First-principles data

Calculations on diffusion of the interstitial F along the (211) twin boundary in C11b MoSi2 with PBEsol (remark: not checked against measurements; some host atoms leave their sites in the lowest form) yield an energy of the defect at the boundary minus that of the same defect in bulk MoSi2 of -2.96 eV.